DFT results

Compound  Symmetry  System  Method  Remark  Result
AlAs  F4̄3m, no. 216  Al PKA, primary knock-on atom with 4 bonds to As, given 29.7 eV of kinetic energy along [-1 0.15 0.55], 46° from head-on with a bonded neighbor, aimed 1.1 Å wide of the As atom 4.6 Å ahead, one 144-atom simulation at 0 K  r2SCAN molecular dynamics  -  kinetic energy of the struck atom (at 35.93 fs) 6.07 eV; kinetic energy of the struck atom (at 54.4 fs) 5.14 eV; kinetic energy of the struck atom (at 81.89 fs) 0.69 eV; kinetic energy of the struck atom (at 123.24 fs) 1.27 eV; kinetic energy of the struck atom (at 180.58 fs) 1.63 eV; kinetic energy of the struck atom (at 271.24 fs) 0.39 eV
AlSb  F-43m  recoiling Sb atom, bonded to 4 Al, 144-atom cell at 0 K, kicked about 3° off [111], 68° from pointing at a bonded neighbour, on a line that passes 2.3 Å from the Al atom 4.6 Å ahead, one trajectory after a recoil of 13.1 eV  r2SCAN molecular dynamics  -  kinetic energy of the struck atom (at 7.68 fs) 12.69 eV; kinetic energy of the struck atom (at 10.18 fs) 12.45 eV; kinetic energy of the struck atom (at 15.28 fs) 11.90 eV; kinetic energy of the struck atom (at 23.14 fs) 11.07 eV; kinetic energy of the struck atom (at 34.1 fs) 9.91 eV; kinetic energy of the struck atom (at 52.11 fs) 7.18 eV
BN  F4̄3m, no. 216  N PKA, 56.3 eV PKA bonded to 4 B, 184-atom supercell, 0 K, recoil along [0.32 -0.48 1], 26° from the direction to a bonded neighbor, impact parameter 0.6 Å relative to the N atom 4.4 Å ahead, single trajectory  r2SCAN molecular dynamics  -  kinetic energy of the struck atom (at 2.43 fs) 43.99 eV; kinetic energy of the struck atom (at 3.7 fs) 29.94 eV; kinetic energy of the struck atom (at 5.16 fs) 24.47 eV; kinetic energy of the struck atom (at 8.13 fs) 21.11 eV; kinetic energy of the struck atom (at 11.37 fs) 13.53 eV; kinetic energy of the struck atom (at 17.13 fs) 4.37 eV
GaInAs₂  -  In PKA, single 10.9 eV PKA trajectory in CuAu-ordered zinc blende, 144-atom cell, T = 0 K, struck atom bonded to 4 As, kicked about 3° off [111] and 2° from the nearest bond, line passing 0.1 Å from the As atom 2.6 Å ahead  r2SCAN molecular dynamics  -  kinetic energy of the struck atom (at 834.62 fs) 0.09 eV
MoS₂  -  Mo PKA, 2H phase, CN = 6 (S), 150-atom supercell, T = 0 K, r2SCAN+rVV10 lattice parameters, v₀ ∥ [-1 0.52 0.48 0.11], 36° from a bond axis, miss distance 0.9 Å to the Mo atom 3.0 Å ahead, single MD trajectory, 32.6 eV PKA  r2SCAN molecular dynamics  -  kinetic energy of the struck atom (at 767.86 fs) 0.12 eV
WS₂  -  S PKA, 2H stacking, CN = 3 (W), N = 150 atoms, T = 0 K, lattice from r2SCAN+rVV10, recoil tilted ~3° from [101̄0], 65° from the vector to a bonded atom, impact parameter b = 1.4 Å for the W 3.7 Å downrange, E_PKA = 24.8 eV, single run  r2SCAN molecular dynamics  may be off, as a trajectory didn't conserve energy well  kinetic energy of the struck atom (at 39.51 fs) 6.45 eV; kinetic energy of the struck atom (at 59.72 fs) 4.16 eV; kinetic energy of the struck atom (at 88.88 fs) 0.80 eV; kinetic energy of the struck atom (at 132.43 fs) 1.36 eV; kinetic energy of the struck atom (at 197.79 fs) 0.45 eV; kinetic energy of the struck atom (at 295.59 fs) 0.33 eV
GaSb  F4̄3m, no. 216  Sb PKA, primary knock-on atom with 4 bonds to Ga, given 11.9 eV of kinetic energy along [0.32 -0.48 1], 26° from head-on with a bonded neighbor, aimed 1.2 Å wide of the Ga atom 2.4 Å ahead, one 144-atom simulation at 0 K  r2SCAN molecular dynamics  -  kinetic energy of the struck atom (at 7.81 fs) 11.28 eV; kinetic energy of the struck atom (at 10.47 fs) 10.74 eV; kinetic energy of the struck atom (at 16.02 fs) 9.06 eV; kinetic energy of the struck atom (at 25.61 fs) 5.48 eV; kinetic energy of the struck atom (at 33.56 fs) 3.69 eV; kinetic energy of the struck atom (at 52.68 fs) 2.25 eV
AlF₃  -  F PKA, 176-atom α-AlF₃ supercell at 0 K, 2-fold Al-coordinated recoil atom, direction ≈ [1̄010] + 3°, 78° to the nearest bond, b = 0.2 Å for the F atom 3.4 Å ahead, one trajectory, T_recoil = 20.6 eV  r2SCAN molecular dynamics  -  kinetic energy of the struck atom (at 29.85 fs) 0.40 eV; kinetic energy of the struck atom (at 44.76 fs) 0.08 eV; kinetic energy of the struck atom (at 67.89 fs) 1.06 eV; kinetic energy of the struck atom (at 103.04 fs) 0.40 eV; kinetic energy of the struck atom (at 152.35 fs) 0.12 eV; kinetic energy of the struck atom (at 226.94 fs) 0.07 eV
WSe₂  -  Se PKA, 2H phase, W coordination 3, 150 atoms, 0 K, r2SCAN+rVV10 a and c, Miller-Bravais recoil direction [-1 0.04 0.96 0.42], 4° from the nearest bond, impact parameter 0.2 Å relative to the W atom 2.5 Å ahead, one trajectory, recoil energy 35.7 eV  r2SCAN molecular dynamics  -  kinetic energy of the struck atom (at 60.85 fs) 6.54 eV; kinetic energy of the struck atom (at 94.2 fs) 2.72 eV; kinetic energy of the struck atom (at 138.57 fs) 0.35 eV; kinetic energy of the struck atom (at 208.58 fs) 1.20 eV; kinetic energy of the struck atom (at 309.62 fs) 0.90 eV; kinetic energy of the struck atom (at 465.83 fs) 1.06 eV